L21 Co2ScGe; r2SCAN; real part of the dielectric function at 633 nm: 14; imaginary dielectric function ε2(633 nm): 18
In2ZnPdBa [P4/nmm]; r2SCAN; real part of the dielectric function at 633 nm: -13; imaginary dielectric function ε2(633 nm): 14
PdMg3Sc4 [P4/mmm]; r2SCAN; real part of the dielectric function at 633 nm: -3.8; imaginary dielectric function ε2(633 nm): 14
TaMn2Ge [I4/mmm]; r2SCAN; real part of the dielectric function at 633 nm: -0.69; imaginary dielectric function ε2(633 nm): 27
ScPS [P4/nmm]; r2SCAN; real part of the dielectric function at 633 nm: 14; imaginary dielectric function ε2(633 nm): 15
BiTi3 [Pm-3n]; r2SCAN; real part of the dielectric function at 633 nm: -2.8; imaginary dielectric function ε2(633 nm): 23
AgZnAl4 [C2/m]; r2SCAN; real part of the dielectric function at 633 nm: -35; imaginary dielectric function ε2(633 nm): 32
Ag6CaSr5 [Immm]; r2SCAN; real part of the dielectric function at 633 nm: 0.45; imaginary dielectric function ε2(633 nm): 8.1